Calculated properties

gaseous RuBr(CO)4, name: bromotetracarbonylruthenium | binary-encounter-Bethe (BEB) theory on Hartree-Fock orbitals with an ωB97M-V threshold (remark: not checked against measurements; Hartree-Fock's electronic state may differ from DFT's) | σ<sub>max</sub> (total electron-impact ionization): 18.2 Å² | electron impact energy at maximum σ<sub>ion</sub>: 86 eV
L12 PdCu<sub>3</sub>, no grain boundaries, completely diffuse surface scattering, orientation average | r²SCAN + a Boltzmann size-effect model (remark: not checked against measurements; its bulk resistivity comes from a calculation that missed its lab check) | 295 K resistivity of a square nanowire, 5 nm × 5 nm cross-section: 19.0 uOhm cm | 295 K resistivity of a square nanowire, 10 nm × 10 nm cross-section: 11.0 uOhm cm | 295 K resistivity of a square nanowire, 20 nm × 20 nm cross-section: 6.85 uOhm cm | 295 K resistivity of a square nanowire, 50 nm × 50 nm cross-section: 4.32 uOhm cm
clean NiSi(010) slab (Miller indices referred to the Pnma cell with b shortest), surface Ni atom (bonded to 4 Si, and to C of the adsorbate; 0.1 Å below the adsorbate-free surface's top heavy atom) beside intact adsorbed CF, 0.89 nm⁻² coverage | r²SCAN+rVV10 (remark: the thin slab distorts; the surface is metastable, as it has a lower form; a bond of the surface opens) | Ni-Si bond length (min): 2.26 Å | maximum bond distance r<sub>max</sub>(Ni–Si): 2.28 Å | surface–adsorbate Ni–C bond length: 2.08 Å
Mo(HCl)NCl3 adsorbed on Mo/N-terminated β-Mo2N(001) | rev-vdW-DF2 (remark: this method missed its lab check; some starts fell apart, so it may be short-lived) | E<sub>form</sub> using solid Mo and HCl, NH<sub>3</sub> and H<sub>2</sub> gases as references: -5.12 eV
D011 Al<sub>3</sub>Ni, J ⟂ [001] within the (110) surface plane, single crystal, Fuchs-Sondheimer-type diffuse surfaces with p = 0 | r²SCAN + a Boltzmann size-effect model (remark: not checked against measurements; its bulk resistivity comes from a calculation that missed its lab check) | thin-film resistivity at 295 K and 5 nm thickness: 31.0 uOhm cm | thin-film resistivity at 295 K and 10 nm thickness: 22.5 uOhm cm | thin-film resistivity at 295 K and 20 nm thickness: 17.7 uOhm cm
gas-phase reaction TaCl4(dmp) → TaCl4 + dmp, dmp: 3-dimethylaminopropyl | ωB97M(2)//PBE0-D3(BJ) (remark: not checked against measurements) | reaction enthalpy for bond cleavage at 298 K: 325.4 kJ mol⁻¹
interstitial C at the asymmetric 70° grain boundary (10 -6 -4 1)/(8 -6 -2 -9) in hcp Ru, site ranked 19 of 94 from the most stable by a learned potential, 0.99 solute atoms per nm² | LAK + Landauer transport (remark: the same calculation in r2SCAN missed its lab check on pure metals' clean boundaries) | ΔRA relative to the clean boundary: 0.082 fΩ m² | specific resistance (resistance × area): 0.847 fΩ m² | average reflection probability R for electrons incident from the (10 -6 -4 1) grain: 54.5 % | average reflection probability R for electrons incident from the (8 -6 -2 -9) grain: 59.9 % | Landauer conductance divided by cross-sectional area: 0.6758 ×10¹⁵ S/m²
a-InZnO (In:Zn = 1:1), O atom (bonded to 3 In and 1 Zn; 2.93 Å from the defect) at an O vacancy (charge 0; the missing O was bonded to 2 In and 2 Zn; nearest metals Zn at 1.6 Å, In at 2.0 Å, Zn at 2.1 Å, In at 2.3 Å and Zn at 3.4 Å) | LAK on r²SCAN geometries (remark: such values missed their lab check; a learned potential made the glass; it may ionize in a larger cell) | oxygen-17 quadrupolar coupling C_Q: -2.16 MHz
polar o-HfO<sub>2</sub> with 3.12% of the cations replaced by Ba and 1.56% of the O sites left vacant as compensation, (111)-oriented film at +1% biaxial strain, single Hf<sub>31</sub>BaO<sub>63</sub> special quasirandom structure | r²SCAN+rVV10 | average QTAIM atomic charge of Ba: 1.53 e | average QTAIM atomic charge of Hf: 2.73 e | average QTAIM atomic charge of O: -1.37 e
cubic tantalum carbide | r²SCAN + SOC (remark: not checked against measurements; the phonons aren't converged) | electron-phonon interaction constant lambda: 1.08 | λ<sub>tr</sub>: 1.54 | Allen-Dynes logarithmic average phonon frequency: 17.7 meV [experiment: electron–phonon coupling constant = 0.62]
amorphous In-Ga-Zn oxide (In:Ga:Zn = 1:3:2), Ga atom (neighbours O at 1.81, 1.88, 1.92 and 1.92 Å; H at 2.00 Å; nearest metal Ga at 2.86 Å; 1.89 Å from the defect) at an O vacancy holding one H (charge 0; as H on metal; the missing O was bonded to 3 Ga; nearest metals Ga at 1.9 Å, Ga at 1.9 Å, Ga at 2.5 Å, Ga at 3.3 Å and Ga at 3.3 Å) | r²SCAN (remark: not checked against measurements; a learned potential made the glass; this method's Ga and In couplings were 30 to 70% too small in two measured radicals; the isotropic part lacks core polarization; this form is never the stable one in HSE06) | isotropic hyperfine parameter for ⁶⁹Ga: 72.8 MHz | smallest-magnitude principal value of the ⁶⁹Ga hyperfine tensor: 69.0 MHz | ⁶⁹Ga hyperfine tensor eigenvalue of second-largest magnitude: 69.4 MHz | ⁶⁹Ga HFC tensor principal value of greatest magnitude: 80.1 MHz
gas-phase dissociation IrMeF → IrMe + F | PBE0-D3(BJ)//ωB97X-D3(BJ) (remark: not checked against measurements; a ground state's spin is unsure) | 0 K bond dissociation energy: 4.03 eV
CH<sub>2</sub>CH(C)O* → CH<sub>2</sub>CHO* + C* on Mo(321) | harmonic transition-state theory on r²SCAN+rVV10//rev-vdW-DF2 (remark: the same calculation in rev-vdW-DF2 missed its lab check on barriers) | log10 of the rate constant of the forward reaction in s⁻¹ at 200 °C: 6.8 | log10 of the rate constant of the forward reaction in s⁻¹ at 300 °C: 7.9 | log10 of the rate constant of the forward reaction in s⁻¹ at 400 °C: 8.7 | log10 k<sub>b</sub> (s⁻¹ per site, unit coverages) at 300 °C: 6.3
amorphous In-Ga-Zn-O (In:Ga:Zn = 2:1:2), O atom (neighbours Zn at 1.90 Å (which has 5 O), Zn at 1.92 Å (4 O), In at 2.06 Å (5 O)), sample 4, generated by quenching, no defect introduced, smeared by 1 eV, energy axis anchored to the peak position measured for ZnO | r²SCAN with a full core hole (remark: not checked against measurements; a learned potential made the glass) | cross section at the 1st of 3 maxima in the O K-edge NEXAFS spectrum: 0.86 Mb | O K-edge XAS peak cross-section (peak 2 of 3): 1.13 Mb | peak absorption cross section σ<sub>peak</sub> at the oxygen K edge (3rd peak out of 3): 0.41 Mb
the gas-phase reaction Ta(nPr)Cl4 → TaHCl4 + propene | r²SCAN-D4//PBE0-D3(BJ) (remark: not checked against measurements) | ΔrH(298 K): 115.4 kJ mol⁻¹
reduced-density amorphous InGaZnO<sub>4</sub> (ρ = 5.53 g cm⁻³), O atom (bonded to 1 In, 1 Ga and 1 Zn; 3.83 Å from the defect) at interstitial H (charge -1; as a hydroxyl; nearest metals Ga at 2.3 Å, Ga at 2.4 Å, Ga at 3.0 Å, Ga at 3.0 Å and Ga at 3.1 Å) | LAK on r²SCAN geometries (remark: such values missed their lab check; a learned potential made the glass; metals trap two of the electrons, and in HSE06 such forms are almost never as stable as charge +1; includes a lasting rearrangement of the glass) | oxygen-17 quadrupolar coupling C_Q: -4.58 MHz
diamond cubic silicon in No. 227, B<sub>Si</sub>–Mn<sub>i</sub> pair, C3v-symmetric defect, net charge +1 | RPBE at r²SCAN's lattice | average distance between the defect B and its 4 neighbouring Si atoms in a supercell of 64 lattice sites sampled at a single k-point: 2.144 Å
free-standing monolayer 1T-PtS2 | HSE06 | calculated E<sub>gap</sub>: 2.69 eV
aqueous conversion of [CoF3(OH)(H2O)2]²⁻ (octahedral, quartet) to [CoF3(OH)]²⁻ (tetrahedral, quartet), atom balance closed with H2O(liq) | ωB97M-V/SMD//B3LYP-D4 with 12 explicit outer waters and a learned potential's vibrations (remark: not checked against measurements; unsure by about 10 kJ/mol) | standard ΔG at 25 °C: 15.0 kJ mol⁻¹
hydroxylated β-Ga2O3(010), with 5.8 terminal OH and 5.8 bridging OH per nm², etch step *Ga + *OH + HF(g) → *Ga-F + H2O(g) (HF turning OH into H2O), 1.37 nm² supercell | transition-state theory on rev-vdW-DF2//r²SCAN+rVV10 (remark: not checked against measurements; the products lie above the transition state) | base-10 logarithm of the first-order rate constant in s⁻¹ for reaction of the adsorbed reactant at 25 °C: 8.7 | base-10 logarithm of the first-order rate constant in s⁻¹ for reaction of the adsorbed reactant at 250 °C: 10.5 | base-10 logarithm of the first-order rate constant in s⁻¹ for reaction of the adsorbed reactant at 600 °C: 11.5
a stack of MoSe2, MoSe2 and WSe2 (bottom to top) in AbA BcB CaC stacking, sites lettered from the bottom, anions in capitals, strained to a common lattice | rev-vdW-DF2 with spin-orbit coupling (remark: not checked against measurements) | layer 2 contribution to the CBM (layers counted from the bottom): 46 % | layer 3 contribution to the CBM (layers counted from the bottom): 9 %
dried amorphous SiO2, with strained, exposed Si and 1.4 free OH per nm², C atom (bonded to H, N and C) of intact adsorbed pyrrole, coverage 0.69 per nm² | r²SCAN on r²SCAN+rVV10 geometries (remark: one small patch, and a learned potential made the glass; the surface is metastable, as it has a lower form) | atoms-in-molecules (AIM) charge on C in the ground state: 0.47 e
wurtzite AlN co-doped with Zn (4.17% of cation sites) and Zr (4.17% of cation sites), stress-free, single Al<sub>44</sub>Zn<sub>2</sub>Zr<sub>2</sub>N<sub>48</sub> special quasirandom structure, lowest-barrier path found without constraints for polarization reversal in 48 formula units | r²SCAN+rVV10 (remark: not checked against measurements) | polarization switching barrier: 84.2 meV per formula unit
zinc-blende AlAs in F-43m, interstitial Fe, in the growth that favours it most, with chemical potentials relative to the elements of 0 eV for Fe | r²SCAN with HSE06 band edges (remark: a lower state may be missing; not checked against measurements) | E<sub>f</sub>(q = +2, E<sub>F</sub> = E<sub>VBM</sub>): 0.71 eV | E<sub>f</sub>(q = +1, E<sub>F</sub> = E<sub>VBM</sub>): 1.08 eV | E<sub>f</sub>(q = 0, E<sub>F</sub> = E<sub>VBM</sub>): 2.41 eV | E<sub>f</sub>(q = -1, E<sub>F</sub> = E<sub>VBM</sub>): 4.85 eV | E<sub>f</sub>(q = -2, E<sub>F</sub> = E<sub>VBM</sub>): 7.47 eV | E<sub>form</sub> (E<sub>F</sub> at midgap): 2.12 eV